* Zn₄Ag₄Ba in I4/m, tetragonal, (101)-oriented surface, 8.1 Å film: SG4 (remark: doubtful: it includes the strain energy of another functional's geometry) surface energy 0.90 J/m2